monoclinic Hf2Ti5IrSi8 (Pm), neutral Ti monovacancy (site 1 of 5), 32 atoms per supercell, pure elements as reference; PBEsol; defect formation energy: 2.14 eV
rhombohedral red copper oxide (Cu2O) (R-3m), neutral O monovacancy, 24-atom cell, O-rich growth conditions; MACE-MPA-0 (machine-learned potential); defect formation energy: 2.65 eV
Bi2O2Se (I4/mmm), neutral Se vacancy, 25-atom cell, from the pure elements; revTPSS (remark: doubtful: it includes the strain energy of another functional's geometry); defect formation energy: 2.94 eV
monoclinic NaOH (P21/m), neutral F interstitial, 24-atom cell, from the pure elements; LDA (remark: doubtful: it includes the strain energy of another functional's geometry); defect formation energy: -2.20 eV
monoclinic ScInN2 (P2/m), neutral In monovacancy (site 2 of 2), 24 atoms per supercell, pure elements as reference; PBEsol; defect formation energy: 4.88 eV
monoclinic PtPdSe2S2 (P21), neutral Pt monovacancy, 24 atoms per supercell, pure elements as reference; LDA (remark: doubtful: it includes the strain energy of another functional's geometry); defect formation energy: 1.80 eV
rhombohedral InGaO3 (R3c), neutral interstitial O, 40 atoms per supercell, pure elements as reference; PBEsol; defect formation energy: 2.01 eV
TaNbCo6 (P4/mmm), neutral Co vacancy (next to 8 Co and 4 Nb), 32-atom cell, from the pure elements; PET-OMat-S (machine-learned potential); defect formation energy: 1.77 eV
trigonal Al2AsSb (P3m1), neutral antisite As on the Al sublattice (site 6 of 6), 48 atoms per supercell, pure elements as reference; MACE-MPA-0 (machine-learned potential); defect formation energy: 1.17 eV
wurtzite tin monocarbide, neutral C monovacancy, 36-atom cell, Sn-rich growth conditions; PBE+D3(BJ) (remark: doubtful: it includes the strain energy of another functional's geometry); defect formation energy: 2.19 eV
rhombohedral Hf2CuAl3 (R-3m), neutral Al monovacancy, 24 atoms per supercell, pure elements as reference; PET-OMat-S (machine-learned potential); defect formation energy: 2.50 eV
monoclinic In5Al2N7 (C2), neutral Al monovacancy, 28 atoms per supercell, pure elements as reference; PBEsol; defect formation energy: 9.50 eV